DFT results

crystal & space group & system & method & remark & result \\
\hline
Y2AlSi2 & Immm & (100) surface, 4.1 Å film & LDA & doubtful & DOS near E$_F$ (about ±0.2 eV) 0.504 states/eV per atom \\
monoclinic Au$_2$Pt$_3$Ag (100) & C2 & 9.3 Å film & rev-vdW-DF2 & - & DOS near E$_F$ (about ±0.2 eV) 0.867 states/eV per atom \\
LaHg2 & P6/mmm & (11-20) surface, 7.5 Å film & PBEsol & - & DOS near E$_F$ (about ±0.2 eV) 0.899 states/eV per atom \\
tetragonal NiPtCo$_2$Fe$_2$ & P4/mmm & - & PBE & - & DOS near E$_F$ (about ±0.2 eV) 0.889 states/eV per atom; spin polarization around the Fermi energy -66.62 %; largest local magnetic moment (spin contribution) 2.797 μ_B; Voigt–Reuss–Hill shear modulus 69.00 GPa; E$_{Hill}$ 185.3 GPa; elastic tensor component C$_{11}$ 241.4 GPa \\